{"compound": "Ta4Au", "space_group": "I4/m", "method": "SevenNet-0 (machine-learned potential)", "remark": "doubtful: it relaxed to a cell whose proportions differ from the given one's by over 8%", "E_f [eV atom⁻¹]": -0.1}
{"compound": "LaMnP2", "space_group": "R-3m", "method": "PET-OMat-S (machine-learned potential)", "E_f [eV atom⁻¹]": -0.9}
{"compound": "NaAgC2N2", "space_group": "R-3m", "method": "r2SCAN", "E_f [eV atom⁻¹]": -0.1}
{"compound": "Cu4In2Sn", "space_group": "R-3m", "method": "r2SCAN", "remark": "doubtful: it includes the strain energy of another functional's geometry", "E_f [eV atom⁻¹]": 0.2}